Computed values

Q: What does r2SCAN+rVV10 give for N,N'-dimethylacetamidine adsorbed on bare Cu(111) (coverage 1.14 per nm², intact)?
A: The shortest adsorbate–surface N–Cu distance is 2.04 Å, the largest Δr(C–N) upon adsorption is 0.026 Å and the largest Δr(N–H) upon adsorption is 0.018 Å.